compound; space group; case; method; remark; result
4H-SiC; P63mc; Al on Si's site next to Cl on C's site, 4H polytype, charge -1, spin 1/2, on the hexagonal site of C and the quasi-cubic site of Si, about C1 symmetry, nucleus: C with 4 Si at 1.83 to 1.90 Å, 1.83 Å from the atom with the most spin; PBEsol on HSE06 geometries; -; "isotropic HFCC for ¹³C 24.8 MHz; axial component b of the carbon-13 hyperfine tensor (A∥ = a + 2b) 1.97 MHz; site spin magnetisation (Voronoi-cell integration) 0.032 electrons"
α-cristobalite SiO₂(101) with a single-silanol density of 4.9 nm⁻²; -; band of the O-H stretch of weakly hydrogen-bonded OH bonded to Si (one mode per cell) at the reacting site after the step O-MoCl4* + H2S → O-MoCl3(SH)* + HCl (earlier: MoCl5 binds at O-H and loses Cl as HCl), in-plane cell area of 1.6 nm²; r2SCAN+rVV10; "such values missed their lab check in r2SCAN+rVV10; the product may have lower forms; rough for a hydrogen-bonded group"; Morse-estimated fundamental ν_01 3486 cm-1
baddeleyite-type HfO₂; -; point defect Pb(Hf), charge -1, spin 1/2, about C1 symmetry, nucleus: O with 3 Hf at 2.08 to 2.21 Å and 1 Pb at 2.40 Å, 2.4 Å from the atom with the most spin; HSE; this charge is never the stable one; p-orbital spin population in the atom's PAW sphere 0.042 electrons
transformation of CH₃COOH + SiF₃(OSiH₃) into SiF₃(OC(O)(CH₃)) + SiH₃(OH) with H2O as the solvent; -; pure water as a continuum only, non-dissociated solutes at 1 mol/L; LC-ωPBE-D3(BJ)/SMD//B3LYP-D4; checked against only a few measurements; free-energy change ΔG from reactants to products at 25 °C 45.5 kJ mol⁻¹
hydroxylated bixbyite In₂O₃(111) surface with a bridging OH density of 3.4 nm⁻²; -; "reaction O-H* + O-In(NMe2)2* → (O)2In(NMe2)* + HNMe2 (later ligand exchange; following O-H* + In(NMe2)3 → O-In(NMe2)2* + HNMe2; the grafted In is bonded to two O of the surface), A = 1.78 nm² per surface cell"; RPBE//r2SCAN+rVV10; "not checked against measurements; other bonds change too"; "E_rxn to fully separated products 0.97 eV; ΔE_des of the gaseous product 1.04 eV"
surface step Ru(acac)2(CO)₂* → Ru(acac)2(CO)* + CO* on a slab of Ru(0001) carrying 12.6 preadsorbed Si atoms per nm²; -; 1.59 nm² cell, acac: acetylacetonate; harmonic transition-state theory on r2SCAN+rVV10//rev-vdW-DF2; "the same calculation in rev-vdW-DF2 missed its lab check on clean surfaces' barriers; the surface itself rearranges; an adsorbed state may be short-lived; the layer has a lower arrangement that the search missed; the search may have missed a lower arrangement of the layer; DFT didn't follow the whole path; may be too fast, as any rise to the separated fragments isn't counted"; "log₁₀ of the forward rate constant k_f (s⁻¹) at 200 °C 0.3; log₁₀ of the forward rate constant k_f (s⁻¹) at 300 °C 2.3; log₁₀ of the forward rate constant k_f (s⁻¹) at 400 °C 3.7"
normal Si–Si bond in the vicinity of the Si₀.₅Ge₀.₅(001)/SiO₂ interface (Si₀.₅Ge₀.₅ at the in-plane lattice constant of Si); -; 1.5 Å into the Si0.5Ge0.5 from interface 1, at a site bonded to 1 Ge + 1 O + 2 Si; TASK; "one site in one model; shallow levels aren't counted"; "stable defect charge at E_F − E_V = 0, with E_V that of Si₀.₅Ge₀.₅ 0.00 e; equilibrium charge state with E_F at the conduction band edge of Si₀.₅Ge₀.₅ -1 e"
a single W adatom on Ag(110); -; -; transition-state theory on RPBE with r2SCAN+rVV10's prefactor; "the same calculation in r2SCAN+rVV10 missed its lab check on barriers; the adatom is metastable, as it's lower once it enters or rearranges the surface"; "k_hop,2 per path, second-easiest direction (T = 25 °C) 9.6e-08 s⁻¹; k_hop,2 per path, second-easiest direction (T = 100 °C) 0.00076 s⁻¹; k_hop,2 per path, second-easiest direction (T = 250 °C) 21 s⁻¹; k_hop,2 per path, second-easiest direction (T = 400 °C) 6200 s⁻¹"